DFT results

| Crystal | Space group | System | Theory | Remark | Result |
|---|---|---|---|---|---|
| *TaI5 + *AlI3 → *AlI4 + *TaI4 on Al-terminated Al3Ta(110) | - | - | rev-vdW-DF2 | this method puts whole depositions too far uphill; a bond is so stretched that an adsorbate may be little more than its pieces | surface reaction energy ΔE, each adsorbate in its own cell -0.65 eV |
| amorphous SiOCN with 11% H (modelled as Si40O40N18C10H14) | - | reaction Si-O + H2 → Si-H + H-O of one molecule with one Si-O bond, at one 1.63 Å bond picked as typical, with the attacked Si bonded to 3 O and 1 C, and the leaving O to 2 Si at an angle of 160° to the bond | transition-state theory on r2SCAN+rVV10 | not checked against measurements; the glass is a bond-switching model; may be several orders of magnitude too high; no tunnelling or back reaction | lg k at 25 °C (rate constant k in s⁻¹, reactant molecule already beside the bond) -33.9; log10 per-bond rate (s⁻¹, equilibrated with 1 bar of gas, 25 °C) -44.1 |
| antipolar orthorhombic (Pbca) HfO2 with Sc on 6.25% of the cation sites, compensating vacancies on 1.56% of the O sites and uncompensated vacancies on 1.56% of the O sites | - | stress-free, one quasi-random Hf30Sc2O62 cell | HSE06 on r2SCAN+rVV10 geometries | not checked against measurements | offset of the highest occupied level from that of the polar Pca2_1 phase, aligned at the anions 0.23 eV; anion-aligned conduction band edge, with the polar Pca21 phase's conduction band edge as zero -0.06 eV |
| elementary step cyclo[C(CC)CHCHCHCHCH]* + O* -> cyclo[C(CC)CCHCHCHCH]* + OH* on the Ru(10-15) surface | - | - | RPBE//rev-vdW-DF2 | - | energy barrier measured from the isolated adsorbed reactants 1.67 eV |
| bare (110)-oriented surface of rutile-structured TiO2 | - | surface O atom (bonded to 2 Ti, and to Hf of the adsorbate; level with the adsorbate-free surface's top heavy atom; one of 2 alike) beside the adsorbed product of the step Hf(NMe2)4 → Hf(NMe2)3* + NMe2*, coverage 0.87 per nm² | PBEsol ΔSCF on r2SCAN+rVV10 geometries | its lab check passed, but had no case like this; the product may have lower forms | O 1s BE (vs. E_vac of the adsorbate-free surface, one-point calibration to experiment) 535.82 eV; EB(O 1s) − EB(substrate O 1s) -0.30 eV |
| polar o-phase (Pca21) HfO2 (101) film with 8 layers of metal ions and vacuum on both sides | - | polar axis c, with 1 × (NH2⁻ added on the positive face and H⁺ added on the negative face) per 36 Å² cell | PBEsol on r2SCAN+rVV10 geometries | not checked against measurements; sensitive to the arrangement of H | E_vac(P+ face) − E_vac(P− face) 0.30 eV |
| amorphous Al2O3 with 7.2×10¹⁴ OH/cm² | - | reaction [C3H7O]* + MoO2Cl2 → Cl* + [C3H7O]MoO2Cl at a full inhibitor layer of isopropanol (bound by iPrOH + OH* → C3H7O* + H2O; 3.6 per nm²), less one molecule per cell,, 1.11 nm² cell, gas at 10 Pa | transition-state theory on optB88-vdW//r2SCAN+rVV10 | not checked against measurements; an unconfirmed saddle; one patch of a glass that a learned potential made; the slab has a lower form; with estimated vibrations | log10 of the site-normalised net rate (s⁻¹) at 250 °C, parallel reactions not considered 2.9; log10 of the site-normalised net rate (s⁻¹) at 400 °C, parallel reactions not considered 2.1; log10 of the site-normalised net rate (s⁻¹) at 550 °C, parallel reactions not considered 1.6 |
| fluorine at the coincidence-lattice interface of iridium (111) with the tantalum-terminated (0001) face of WC-type TaN | - | most stable interstitial site, one solute atom per 1.02 nm², matched at 16:13 surface cells, rotated by 13.9°, TaN strained by 2.7% and 2.7% | r2SCAN | not checked against measurements; an idealized interface, with no sites tried inside the TaN | E_seg relative to a substitutional site in bulk Ir (negative if bound) -4.25 eV |
| gas-phase reaction [Hf(OEt)4]2 → 2 Hf(OEt)4 | - | - | a collision-limit estimate on r2SCAN-D4//PBE0-D3(BJ) | not checked against measurements | upper bound on log10(k∞/s⁻¹) at 200 °C 7.5; upper bound on log10(k∞/s⁻¹) at 300 °C 10.3; upper bound on log10(k∞/s⁻¹) at 400 °C 12.3 |
| amorphous indium-zinc oxide (1:5 In:Zn) | - | Zn atom (neighbours O at 1.92, 1.97, 1.99 and 2.02 Å; nearest metal Zn at 2.71 Å; 2.52 Å from the defect) at interstitial H (charge +1; as a hydroxyl; nearest metals Zn at 2.4 Å, Zn at 2.4 Å, Zn at 2.4 Å, Zn at 2.5 Å and Zn at 2.5 Å) | LAK on r2SCAN geometries | such values missed their lab check; a learned potential made the glass | nuclear quadrupole coupling constant C_Q of ⁶⁷Zn -17.2 MHz; ηQ 0.56 |
| extra H atom at an interstitial site in an amorphous Ta2O5 stack between TiN(001) electrodes, O-enriched by 5.2 per nm² | - | 10.4 Å from the electrode's outer plane at interface 2, in the amorphous Ta2O5, 8.6×10¹³ per cm² | r2SCAN | one site in one model | charge state at the electrode Fermi level 1 e; Bader electrons gained by the electrode from the defect 0.29; net Bader charge of the H atom 0.61 e; nearest-neighbour distance of the H atom (H–O) 0.980 Å |
| ordered Hf0.5Zr0.5O2 | P-1 | Cu dopant on a Zr site (Cu_Zr), an ordered alloy | HSE06 | - | shortest Cu–O bond length, q = -1 1.93 Å; off-centre displacement of the Cu atom at charge -1 0.27 Å; shortest Cu–O bond length, q = -2 1.90 Å; off-centre displacement of the Cu atom at charge -2 0.68 Å; shortest Cu–O bond length, q = -3 1.95 Å; off-centre displacement of the Cu atom at charge -3 0.90 Å |
| reaction [ReO2(O2)(OH)(H2O)](aq) ⇌ [ReO3(O2)]⁻(aq) + H2O + H⁺(aq) | - | ligand, in any protonation state: peroxide | DLPNO-CCSD(T)/CBS//B3LYP-D4 plus ωB97M-V/SMD solvation with no outer waters and a literature proton hydration energy | the same calculation in ωB97M-V/SMD missed its lab check; the method's mean absolute error on like measurements is 4.4 log units | acid dissociation exponent at 25 °C -8.8 |
| Pca2₁ Hf0.5Zr0.5O2 with 3.12% Be on cation sites, compensated by vacancies on 1.56% of O sites | - | (111) film at +2% biaxial strain, one quasi-random Zr16Hf15BeO63 cell | r2SCAN+rVV10 | not checked against measurements | εr^S (static, mean) 25.8; static dielectric constant normal to the film at fixed strain 26.2; mean optical dielectric constant 4.80; long-axis (a) static dielectric constant, strain-clamped 20.9; static relative permittivity εr along the b axis at constant strain 28.0; low-frequency dielectric constant along [001], the polar axis, at constant strain 28.4 |
| monoclinic zirconium(IV) oxide | P21/c | Cu dopant on a Zr site (Cu_Zr), charge +1, spin 1, about C1 symmetry, nucleus: O with 3 Zr at 2.08 to 2.19 Å and 1 O at 2.30 Å, 4.96 Å from the atom with the most spin | HSE06 | a lower, rearranged state exists | isotropic hyperfine parameter a for ¹⁷O -23.0 MHz; ¹⁷O dipolar hyperfine coupling T (A∥ = a_iso + 2T) -19.3 MHz; CQ(¹⁷O) -3.18 MHz; quadrupolar asymmetry parameter ηQ 0.30; local spin population from Voronoi analysis 0.230 electrons; Ns↑ − Ns↓ in the atom's PAW sphere 0.007 electrons |
| F-43m InP host with oxygen incorporated at 3.12% of the phosphorus lattice positions (6.1×10²⁰ cm⁻³) | - | periodic array of neutral dopants, at the undoped r2SCAN+rVV10 lattice, no spin-orbit coupling | LAK on r2SCAN geometries | not checked against measurements; its carriers are neither clearly free nor bound | change in VBM energy due to doping, with the host atom cores as reference -0.056 eV; unfolded spectral weight of the valence band maximum 94 %; oxygen character of the valence band edge 0.9 % |
| Ir(111), with a quarter layer of O in fcc hollows (2×2) | - | Mo atom (bonded to 2 O and 2 Cl, and to O of the surface) of intact adsorbed MoO2Cl2, coverage 0.98 per nm² | RPBE ΔSCF on r2SCAN+rVV10 geometries | not checked against measurements; a bond of the surface opens; less sure for a transition metal in a compound | Mo 3d5/2 core-level shift (CLS) referenced to Mo with 2 O and 2 Cl neighbors in the free MoO2Cl2 molecule, with the adsorbate-free substrate's work function added -3.68 eV |
| Si0.5Ge0.5(100)-(2×1), with one Cl on each dimer atom | - | etch step (*Ge)(*GeCl)(*Si)SiCl + HCl(g) → (*Ge)(*GeCl)SiCl2 + *SiH (HCl breaking the Si-Si back bond), 1.22 nm² cell | transition-state theory on r2SCAN+rVV10 | this method missed its lab check on barriers; one random arrangement of the alloy | log10 of the rate in s⁻¹ at which a free site reacts over the barrier with the gas at 1 Torr, 25 °C -21.4; log10 of the rate in s⁻¹ at which a free site reacts over the barrier with the gas at 1 Torr, 250 °C -11.0; log10 of the rate in s⁻¹ at which a free site reacts over the barrier with the gas at 1 Torr, 600 °C -5.3; log10 of the rate coefficient in s⁻¹ for crossing the activation barrier from the adsorbed state, 25 °C -15.0; log10 of the rate coefficient in s⁻¹ for crossing the activation barrier from the adsorbed state, 250 °C -3.7 |
| amorphous Ga-Zn oxide (Ga:Zn = 5:1) | - | O atom (bonded to 2 Ga and 1 Zn; 1.90 Å from the defect) at interstitial H (charge +1; as a hydroxyl; nearest metals Ga at 2.3 Å, Ga at 2.4 Å, Ga at 2.5 Å, Ga at 2.5 Å and Ga at 3.1 Å) | r2SCAN | not checked against measurements; a learned potential made the glass; without the cell's charged background, about 0.2 eV higher per unit of positive charge; with the core hole its sign may differ | initial-state O 1s binding energy relative to the average for oxygen in the defect-free film -0.07 eV; initial-state chemical shift of the O 1s XPS binding energy from the same atom's defect-free value 0.04 eV |
| H-atom loss on electron ionization of gaseous RuH2F (products: RuHF⁺ + H + 2 e⁻) | - | - | ωB97M-V//ωB97X-D3(BJ) | not checked against measurements; a species has a lower, rearranged form | 0 K thermochemical threshold energy 11.34 eV |
| amorphous InGaZnO_x (In/Ga/Zn molar ratio 1/1/4) | - | Ga atom (neighbours O at 1.84, 1.84 and 1.84 Å; H at 1.65 Å; nearest metal Zn at 3.09 Å; 1.65 Å from the defect) at an O vacancy holding one H (charge -1; as H on metal; the missing O was bonded to 2 Ga and 1 Zn; nearest metals Ga at 1.8 Å, Zn at 1.9 Å, Ga at 2.7 Å, Ga at 3.1 Å and Ga at 3.4 Å) | r2SCAN ΔSCF | not checked against measurements; a learned potential made the glass; it may ionize in a larger cell; metals trap two of the electrons, and in HSE06 such forms are almost never as stable as charge +1; without the cell's charged background, about 0.2 eV higher per unit of positive charge | Ga 2p XPS binding energy shift vs. the mean over Ga atoms in the defect-free film -0.12 eV |
| adsorbate-free Cu(111) | - | one impact of a neutral 25 eV F atom, incident along the normal, aimed at a point 0.1 Å from the highest Cu atom, on a line that passes 0.10 Å from Cu at the top and 1.36 Å from Cu 2.1 Å below the top, slab at 0 K, depths below the host's highest atom, negative above it | r2SCAN molecular dynamics | the pseudopotentials make the closest collision's repulsion too low; one trajectory, not a mean | PE gain (t = 62.6 fs) 10.45 eV; PE gain (t = 148.6 fs) 9.96 eV |
| Pt(111) + 3.7 Cl nm⁻² (terrace) | - | etch step *PtCl2 + *Cl → PtCl3(g) (the Pt is an adatom, and takes Cl from the terrace), 1.07 nm² cell | rev-vdW-DF2//r2SCAN+rVV10 | not checked against measurements; its electronic state is in doubt; the open-shell product is less sure | ΔE to the separated products 3.58 eV; energy change on desorption of the gaseous product 3.72 eV; negative of the adsorption energy of the gaseous product in its most stable adsorbed form found 3.79 eV |
| substitutional Cl at the O site in a-InGaZnO with In:Ga:Zn = 1:3:6 | - | at an O site originally bonded to Ga at 1.82 Å, Zn at 1.87 Å, Zn at 1.94 Å, Fermi level at the conduction band minimum, against ½Cl2 and ½O2 | HISS | a learned potential made the glass; not checked against measurements; one site in one model | formation energy at charge +1 2.68 eV |
| reaction HBr* → Br* + H* on Si-terminated C54-TiSi2(111) precovered with 18.4 Si per nm² | - | 1.36 nm² cell | optB88-vdW//rev-vdW-DF2 | the same calculation in rev-vdW-DF2 missed its lab check on clean surfaces' barriers; the surface itself rearranges; the layer rearranges into a lower form than its reference; an adsorbed state may be short-lived; the layer is metastable; a lower path, on which other bonds change too, may exist | activation barrier relative to the adsorbed reactant 0.52 eV; reverse activation energy relative to the separately adsorbed products 2.91 eV |
| gaseous WO2Cl2 | - | name: dichlorodioxotungsten | r2SCAN-D4//ωB97X-D3(BJ) | not checked against measurements | vertical ionisation energy (VIE) 11.43 eV; adiabatic ionization energy 11.22 eV; vertical electron affinity (VEA) 1.37 eV; adiabatic electron affinity (EA_a) 2.01 eV; anion VDE 2.68 eV |
| amorphous HfSiO4 network | - | reaction Hf-O + H2 → Hf-H + H-O of one molecule with one Hf-O bond, at one 2.1 Å bond picked for a low transition state, with the attacked Hf bonded to 5 O, and the leaving O to 3 Hf at angles of 97° and 108° to the bond, with the molecule beside it, before it reacts | r2SCAN+rVV10 | a learned potential made the glass | separation between the Hf under attack and the departing O 2.13 Å; Hf–H distance (attacked atom to the molecule's attacking atom) 2.46 Å; internuclear distance r between the attacking and transferred H atoms of the molecule 0.75 Å; O···H distance (leaving atom to transferred atom) 2.27 Å |
| elemental silicon (Si) | - | substitutional Rh atom (Rh_Si), net spin 0 μB at charge +1 and 1 μB at charge 0 | DD-r2SCAN | such values missed their lab check | ΔE_rel at q = +1, initial geometry q = 0 0.17 eV; Huang–Rhys factor S for relaxation in charge state +1 from the geometry of charge state 0 9.8; effective phonon energy ħΩ in charge state +1, along the +1/0 configuration coordinate 17 meV; ΔE_rel at q = 0, initial geometry q = +1 0.16 eV; Huang–Rhys factor S for relaxation in charge state 0 from the geometry of charge state +1 9.7; effective phonon energy ħΩ in charge state 0, along the +1/0 configuration coordinate 17 meV |
| the Σ3 (55-1)/(117)[1-10] asymmetric tilt grain boundary in fcc Ag | - | - | PBEsol | the same calculation in r2SCAN missed its lab check; a lower structure may exist | grain-boundary energy, γGB 0.377 J/m^2 |
| CH2CCHCCH(a) → CHCCHCCH(a) + H(a) on the Mo(110) facet | - | - | harmonic transition-state theory on RPBE//rev-vdW-DF2 | - | log10(kf/s⁻¹) at 200 °C 11.9; log10(kf/s⁻¹) at 300 °C 12.2; log10(kf/s⁻¹) at 400 °C 12.4; log10 of the site-normalized backward rate constant in s⁻¹ at unit coverages, 300 °C 5.3; common logarithm of the reaction probability per molecule striking the surface from the gas at 300 °C 0.0 |
| an interstitial O2 molecule in amorphous In-Zn oxide (In:Zn = 2:1) | - | at a site beside a void where it rests at charge 0 as a triplet O2 molecule, with O bonded to Zn at 2.18 Å, In at 2.62 Å, and O bonded to In at 2.59 Å, Fermi level at the conduction band minimum, against O2 gas | r2SCAN | a learned potential made the glass; not checked against measurements, and a related check on crystals missed; without dispersion; one site in one model; includes a lasting rearrangement of the glass | formation energy at charge -1 0.95 eV |
| gaseous GaOCl | - | name: chlorooxogallium | PBE0-D3(BJ)//ωB97X-D3(BJ) | not checked against measurements | vertical ionisation energy (VIE) 10.20 eV; adiabatic ionization energy 9.96 eV; vertical electron affinity (VEA) 0.80 eV; adiabatic electron affinity (EA_a) 1.82 eV; anion VDE 2.95 eV |